DFT results

| compound | symmetry | method | remark | result |
|---|---|---|---|---|
| In2BP2Sb | I4mm | PET-OMat-S (machine-learned potential) | without LO-TO splitting | highest zone-center phonon 987 cm-1 |
| HfN<sub>4</sub>Nb<sub>3</sub> | Cm | PW91 | - | density of states within about 0.4 eV of the Fermi level 0.319 states/eV per atom |